Calculated properties

* rhombohedral Al2NP (space group R3m, no. 160), [11-20] axis strained uniaxially by -0.5%: PBE+D3 lowest q = 0 optical phonon frequency ν_opt (minus sign if imaginary) 154.0 1/cm
* Ga2CS (space group P3m1), +3.6% biaxial strain in the (10-10) plane, other dimensions held: PBEsol lowest q = 0 optical phonon frequency ν_opt (minus sign if imaginary) 98.43 1/cm
* cubic LiRuGa2 (space group Fm-3m, no. 225): PET-OMat-S (machine-learned potential) lowest q = 0 optical phonon frequency ν_opt (minus sign if imaginary) 154.4 1/cm
* Ga-I, biaxially strained by +3.6% in the (100) plane: SevenNet-l3i5 (machine-learned potential) lowest q = 0 optical phonon frequency ν_opt (minus sign if imaginary) 44.39 1/cm
* C (space group Fd-3m), -2% uniaxial strain along [001]: non-SCC DFTB (tight binding) lowest q = 0 optical phonon frequency ν_opt (minus sign if imaginary) 1391 1/cm
* CuPt-ordered InGaSb2 (space group R3m): PBEsol lowest q = 0 optical phonon frequency ν_opt (minus sign if imaginary) 34.25 1/cm
* rhombohedral TlAlSSe (space group R3m, no. 160), biaxially strained by +0.75% in the (0001) plane: optB88-vdW lowest q = 0 optical phonon frequency ν_opt (minus sign if imaginary) 44.54 1/cm
* hexagonal Cu2SeTe (space group P-6m2, no. 187), [0001] axis strained uniaxially by -1.6%: LDA lowest q = 0 optical phonon frequency ν_opt (minus sign if imaginary) 94.40 1/cm
* trigonal SnSi3O8 (space group P3, no. 143): SevenNet-0 (machine-learned potential) lowest q = 0 optical phonon frequency ν_opt (minus sign if imaginary) -47.66 1/cm
* TiVO4 (space group P21/m): MACE-MPA-0 (machine-learned potential) lowest q = 0 optical phonon frequency ν_opt (minus sign if imaginary) 34.27 1/cm
* rhombohedral ScGa2AlS6 (space group R3, no. 146): LDA lowest q = 0 optical phonon frequency ν_opt (minus sign if imaginary) 92.35 1/cm
* rhombohedral MgTiO3 (space group R3c, no. 161), with the lattice vectors of MgSiO3: PBE lowest q = 0 optical phonon frequency ν_opt (minus sign if imaginary) 262.5 1/cm, mean high-frequency relative permittivity 5.231, orientationally averaged refractive index in the long-wavelength limit 2.287, birefringence (ne − no) -0.113; vs lab value: unstrained MgTiO3 (geikielite (hexagonal), R-3): refractive index = 2.19 (mean index)
* orthorhombic ZnHgSTe (space group Pmm2, no. 25): PBEsol lowest q = 0 optical phonon frequency ν_opt (minus sign if imaginary) 31.78 1/cm
* NiCuAl2 (space group P4/mmm), +3% uniaxial strain along [001], other dimensions held: r2SCAN lowest q = 0 optical phonon frequency ν_opt (minus sign if imaginary) 145.0 1/cm
* Li2NiIn (space group F-43m), on the lattice of Li2PdIn: MACE-MPA-0 (machine-learned potential) lowest q = 0 optical phonon frequency ν_opt (minus sign if imaginary) 111.6 1/cm
* orthorhombic Ge2SiC (space group Pmm2, no. 25), [010] axis strained uniaxially by +1%: PET-MAD-S 1.6 (machine-learned potential) (remark: doubtful: it relaxed to a cell whose proportions differ from the given one's by over 8%) lowest q = 0 optical phonon frequency ν_opt (minus sign if imaginary) 145.4 1/cm
* GaAl3O6 (space group R3), -1.5% biaxial strain in the (0001) plane: LDA lowest q = 0 optical phonon frequency ν_opt (minus sign if imaginary) 228.9 1/cm
* L12 Pt3Sn (space group Pm-3m): PBEsol lowest q = 0 optical phonon frequency ν_opt (minus sign if imaginary) 90.79 1/cm
* L10 NiFe, [001] axis strained uniaxially by +1%: EAM (force field) lowest q = 0 optical phonon frequency ν_opt (minus sign if imaginary) 195.0 1/cm
* tetragonal Fe2CoNi (space group P4/mmm, no. 123): PET-OMat-S (machine-learned potential) (remark: doubtful: it relaxed to a cell whose proportions differ from the given one's by over 8%) lowest q = 0 optical phonon frequency ν_opt (minus sign if imaginary) 177.9 1/cm
* trigonal CV2 (space group P-3m1, no. 164), biaxially strained by +2.25% in the (0001) plane: GFN1-xTB (tight binding) lowest q = 0 optical phonon frequency ν_opt (minus sign if imaginary) 144.7 1/cm
* orthorhombic SnSiO4 (space group Cmmm, no. 65), biaxially strained by +2% in the (001) plane: PBE+D3 lowest q = 0 optical phonon frequency ν_opt (minus sign if imaginary) 133.7 1/cm
* rhombohedral In2S3 (space group R-3m, no. 166), biaxially strained by +0.75% in the (0001) plane: PBE+D3(BJ) lowest q = 0 optical phonon frequency ν_opt (minus sign if imaginary) -86.31 1/cm
* rhombohedral Co2PdNi4 (space group R-3m, no. 166): EAM (force field) lowest q = 0 optical phonon frequency ν_opt (minus sign if imaginary) 53.71 1/cm